First-principles data

1. SrLa3Te4 (Cmmm): HSE computed band gap 0.00 eV
2. Ga6AlAsSb6 (R3m, rhombohedral), +1% (0001) biaxial strain: r²SCAN computed band gap 0.00 eV
3. CuHg2GaSe4 (C2): SOGGA11-X computed band gap 2.23 eV
4. In4Ga2P5As (P3m1, trigonal), under uniaxial strain of +3% in the [1-100] direction: GW (G0W0 from HSE06) computed band gap 0.95 eV